With HSE06 ΔSCF on r2SCAN+rVV10 geometries, we obtain for a surface Mg atom (bonded to 5 O, and to O of the adsorbate; 0.1 Å above the adsorbate-free surface's top heavy atom; one of 4 alike) beside intact adsorbed Si(OEt)4 on clean (100)-oriented MgO surface (coverage 0.71 per nm²) (remark: its lab check passed, but had no case like this; its calibration, in a metal, may not carry over) a BE(Mg 2p3/2) relative to E_vac of the surface prior to adsorption (single-line experimental calibration) of 53.80 eV.

Calculations on a Mg atom (bonded to 3 C, and to 3 Co of the surface) of intact adsorbed MgCp2 on clean Co(0001) surface (coverage 1.19 per nm²) with PBEsol ΔSCF on r2SCAN+rVV10 geometries (remark: its lab check passed, but had no case like this; partly dissociated, with a bond stretched by over 18%; its calibration, in a metal, may not carry over; at best metastable, as a reacted form is lower) yield a Mg 2p3/2 core-level binding energy (CLBE, Fermi-level reference, aligned to one measured peak) of 49.93 eV.

With RPBE ΔSCF on r2SCAN+rVV10 geometries, we obtain for a Mg atom (bonded to 2 C, and to 2 Ru and 2 Al of the surface) of intact adsorbed MgCp2 on clean (110)-oriented RuAl surface (coverage 1.00 per nm²) (remark: its lab check passed, but had no case like this; partly dissociated, with a bond stretched by over 18%; its calibration, in a metal, may not carry over; at best metastable, as a reacted form is lower) a Mg 2p3/2 core-level binding energy (CLBE, Fermi-level reference, aligned to one measured peak) of 49.86 eV.